| crystal | space group | system | functional | remark | result |
|---|---|---|---|---|---|
| Ca4ZrPd5 | P4/mmm | - | PET-MAD-S 1.6 (machine-learned potential) | - | elastic stiffness constant C44 26.70 GPa; Poisson's ratio (Hill) 0.330; longitudinal sound velocity v_l (polycrystalline) 4.097 km/s; polycrystalline transverse sound velocity 2.063 km/s; Debye temperature (elastic) 249.6 K |
| FrNa2SbS4 | I-42m | neutral antimony vacancy, supercell size: 32 atoms | PBEsol | doubtful | calculated widest gap in the density of states around E_F 0.391 eV |
| Cu2Ag4ZnO8 | I4/mmm | - | r2SCAN | - | cell volume per atom 14.3 A^3/atom |
| Au13Cu2 | P-1 | - | r2SCAN | - | lattice constant a 4.983 Å; length of lattice vector b 7.072 Å; lattice constant c 7.563 Å |